When the reaction HfCl4 → HfCl3* + Cl* at a full inhibitor layer of 2,2,6,6-tetramethyl-3,5-heptanedione (enol) (bound by Hthd + OH* → C11H19O2* + H2O; 1.7 per nm²), less one molecule per cell, on amorphous HfO2 surface with an OH density of 6.7 nm⁻² (supercell area 1.19 nm², p_gas = 10 Pa) is calculated with transition-state theory on r2SCAN+rVV10 (remark: not checked against measurements; one patch of a glass that a learned potential made; with estimated vibrations), the lg(A/s⁻¹) for the forward reaction of the adsorbed reactant, T = 250 °C is 12.7 and the lg(k/s⁻¹) for the reaction starting from the adsorbed state, 250 °C is 8.0.
When the reaction Mo(C6H6)2 → C12H11Mo* + H* (by C-H scission, on the surface's metal atoms) at a full inhibitor layer of acetylacetone (enol) (bound by Hacac → C5H7O2* + ½ H2; 3.4 per nm²) on TiN(100) (clean surface) (supercell area 1.78 nm², p_gas = 10 Pa) is calculated with transition-state theory on r2SCAN+rVV10 (remark: not checked against measurements; from a constrained structure, not a true saddle; its electronic state is in doubt; with estimated vibrations), the lg(A/s⁻¹) for the forward reaction of the adsorbed reactant, T = 250 °C is 12.7 and the lg(k/s⁻¹) for the reaction starting from the adsorbed state, 250 °C is -37.4.
We ran transition-state theory on r2SCAN+rVV10 on the reaction N-H* + MoO2Cl2 → N-MoO2Cl* + HCl at a full inhibitor layer of 1,2-ethanedithiol (bound by ethanedithiol + NH2* → C2H5S2* + NH3; 3.4 per nm²) on NH2/NH-terminated amorphous Si3N4 (4.3 NH2/nm², 4.3 NH/nm²) (supercell area 1.16 nm², p_gas = 10 Pa) (remark: not checked against measurements; its edge-sharing tetrahedra may be unusually reactive; one patch of a glass that a learned potential made; the reference layer relaxed to a lower form; the slab has a lower form; with estimated vibrations) and found that its lg(A/s⁻¹) for the forward reaction of the adsorbed reactant, T = 400 °C is 13.2 and its lg(k/s⁻¹) for the reaction starting from the adsorbed state, 400 °C is 2.9.
We ran transition-state theory on r2SCAN+rVV10 on the reaction Ru(chd)(CO)3 → C9H7O3Ru* + H* (by C-H scission; Ru(chd)(CO)3 = tricarbonyl(1,3-cyclohexadiene)ruthenium) at a full inhibitor layer of acetylacetone (enol) (bound by Hacac → C5H7O2* + ½ H2; 2.5 per nm²) on bare ruthenium(0001) (supercell area 1.57 nm², p_gas = 10 Pa) (remark: not checked against measurements; the inhibitors move aside, over an unknown barrier; with estimated vibrations) and found that its lg(A/s⁻¹) for the forward reaction of the adsorbed reactant, T = 250 °C is 10.2 and its lg(k/s⁻¹) for the reaction starting from the adsorbed state, 250 °C is -3.7.
When the reaction C3H9Si* + H2 → C3H10Si + H* at a full inhibitor layer of (dimethylamino)trimethylsilane (bound by SiMe3(NMe2) + H* → SiC3H9* + C2H7N; 3.4 per nm²) on amorphous TiO2 with 4.1 OH per nm² (1.46 nm² cell, gas at 10 Pa) is calculated with transition-state theory on r2SCAN+rVV10 (remark: this method missed its lab check on layers' densities and losses; one patch of a glass that a learned potential made; with estimated vibrations), the lg(A/s⁻¹) for the forward reaction of the adsorbed reactant, T = 250 °C is 10.9 and the lg(k/s⁻¹) for the reaction starting from the adsorbed state, 250 °C is -10.9.
We ran transition-state theory on r2SCAN+rVV10 on the reaction MoO2Cl2 → MoO2Cl* + Cl* at a full inhibitor layer of butanal (bound by butanal → C4H7O* + ½ H2; 5.9 per nm²), less one molecule per cell, on bare Mo(110) (1.54 nm² cell, gas at 10 Pa) (remark: not checked against measurements; from a constrained structure, not a true saddle; the adsorbed precursor is ionized, so this holds only at about one per cell; the top may be a constrained point on the way into the layer; with estimated vibrations) and found that its lg(A/s⁻¹) for the forward reaction of the adsorbed reactant, T = 400 °C is 11.8 and its lg(k/s⁻¹) for the reaction starting from the adsorbed state, 400 °C is 12.3.
When the reaction O-[C5H13O2Si]* + HfCl4 → O-HfCl3* + [C5H13O2Si]Cl at a full inhibitor layer of trimethoxy(propyl)silane (bound by Si(nPr)(OMe)3 + H* → SiC5H13O2* + CH4O; 2.8 per nm²), less one molecule per cell, on amorphous SiO2 surface with an OH density of 4.1 nm⁻² (supercell area 1.45 nm², p_gas = 10 Pa) is calculated with transition-state theory on r2SCAN+rVV10 (remark: not checked against measurements; an unconfirmed saddle; one patch of a glass that a learned potential made; the slab has a lower form; with estimated vibrations), the lg(A/s⁻¹) for the forward reaction of the adsorbed reactant, T = 250 °C is 13.1 and the lg(k/s⁻¹) for the reaction starting from the adsorbed state, 250 °C is -7.2.
We ran transition-state theory on r2SCAN+rVV10 on the reaction [CHO2]* + MoCl5 → Cl* + [CHO2]MoCl4* at a full inhibitor layer of HCOOH (bound by HCOOH + OH* → CHO2* + H2O; 4.5 per nm²) on amorphous Al2O3 surface with an OH density of 7.2 nm⁻² (supercell area 1.11 nm², p_gas = 10 Pa) (remark: not checked against measurements; an unconfirmed saddle; one patch of a glass that a learned potential made; the slab has a lower form; with estimated vibrations) and found that its lg(A/s⁻¹) for the forward reaction of the adsorbed reactant, T = 400 °C is 13.4 and its lg(k/s⁻¹) for the reaction starting from the adsorbed state, 400 °C is 3.3.
When the reaction RuO3(OH)* + H2 → RuHO3* + H2O on hydroxylated monoclinic ZrO2(-111), with 4.5 bridging OH per nm², carrying the product of O-H* + RuO4 → O-RuO3(OH)* (supercell area 1.33 nm², p_gas = 10 Pa) is calculated with transition-state theory on r2SCAN+rVV10 (remark: not checked against measurements; with estimated vibrations), the lg(A/s⁻¹) for the forward reaction of the adsorbed reactant, T = 250 °C is 11.3 and the lg(k/s⁻¹) for the reaction starting from the adsorbed state, 250 °C is 0.0.
When the reaction MoOCl4 → MoOCl3* + Cl* on amorphous WO3 with 4.1 OH/nm² (model of the native oxide on W) (supercell area 1.46 nm², p_gas = 10 Pa) is calculated with transition-state theory on r2SCAN+rVV10 (remark: this method missed its lab check on sticking probabilities; one patch of a glass that a learned potential made; with estimated vibrations), the lg(A/s⁻¹) for the forward reaction of the adsorbed reactant, T = 250 °C is 11.9 and the lg(k/s⁻¹) for the reaction starting from the adsorbed state, 250 °C is 5.6.
When the reaction [C4H7O]* + Mo(PhEt)2 → [C4H7O]Mo(PhEt)* + PhEt (Mo(PhEt)2 = bis(ethylbenzene)molybdenum) at a full inhibitor layer of butanal (bound by butanal → C4H7O* + ½ H2; 4.0 per nm²), less one molecule per cell, on bare tungsten(110) (supercell area 1.48 nm², p_gas = 10 Pa) is calculated with transition-state theory on r2SCAN+rVV10 (remark: not checked against measurements; from a constrained structure, not a true saddle; the true top may be higher; with estimated vibrations), the lg(A/s⁻¹) for the forward reaction of the adsorbed reactant, T = 250 °C is 11.6 and the lg(k/s⁻¹) for the reaction starting from the adsorbed state, 250 °C is -0.4.
We ran transition-state theory on r2SCAN+rVV10 on the reaction PhPO3H2 → C6H6O3P* + H* (by C-H scission; PhPO3H2 = phenylphosphonic acid) on bare copper(111) (supercell area 0.88 nm², p_gas = 10 Pa) (remark: this method missed its lab check on sticking probabilities; with estimated vibrations) and found that its lg(A/s⁻¹) for the forward reaction of the adsorbed reactant, T = 250 °C is 13.0 and its lg(k/s⁻¹) for the reaction starting from the adsorbed state, 250 °C is -1.4.
When the reaction SiMe3(NMe2) → SiMe3* + NMe2* (with further changes of bonds; SiMe3(NMe2) = (dimethylamino)trimethylsilane) on Cu2O(100) model of the Cu native oxide, with 5.6 bridging OH sites per nm² (supercell area 1.43 nm², p_gas = 10 Pa) is calculated with transition-state theory on r2SCAN+rVV10 (remark: this method missed its lab check on sticking probabilities; with estimated vibrations), the lg(A/s⁻¹) for the forward reaction of the adsorbed reactant, T = 250 °C is 11.9 and the lg(k/s⁻¹) for the reaction starting from the adsorbed state, 250 °C is -2.6.
When the reaction Si-H* + MoCl5 → Si-Cl* + MoHCl4 at a full inhibitor layer of butylphosphonic acid (bound by BuPO3H2 + H* → PC4H10O3* + H2; 5.1 per nm²) on H-capped silicon (100)-(2×1) surface, one H on each atom of the dimers (supercell area 1.18 nm², p_gas = 10 Pa) is calculated with transition-state theory on r2SCAN+rVV10 (remark: not checked against measurements; a surface atom is drawn up, over an unknown barrier; from a constrained structure, not a true saddle; other bonds change too; with estimated vibrations), the lg(A/s⁻¹) for the forward reaction of the adsorbed reactant, T = 400 °C is 12.4 and the lg(k/s⁻¹) for the reaction starting from the adsorbed state, 400 °C is -10.1.
We ran transition-state theory on r2SCAN+rVV10 on the reaction SiH4 → SiH3* + H* (opening one of the surface's Si-Ge bonds) on Si0.5Ge0.5(100)-(2×1):Cl (1 Cl per dimer atom) (supercell area 1.22 nm², p_gas = 10 Pa) (remark: this method missed its lab check on sticking probabilities; one random arrangement of the alloy; with estimated vibrations) and found that its lg(A/s⁻¹) for the forward reaction of the adsorbed reactant, T = 250 °C is 10.6 and its lg(k/s⁻¹) for the reaction starting from the adsorbed state, 250 °C is -8.2.